{"compound": "IrV3O9", "space_group": "C2/c", "system": "(100) surface, ending in half a plane of Ir over O", "method": "r²SCAN+U", "surface energy [J/m2]": 0.90}
{"compound": "Hg₄Te₂SeS(102) slab", "space_group": "I4̄2m", "system": "top layer Hg₄Te₂SeS, then Hg₄Te₂SeS", "method": "r²SCAN+rVV10", "tensile surface stress averaged over directions [N/m]": 0.4}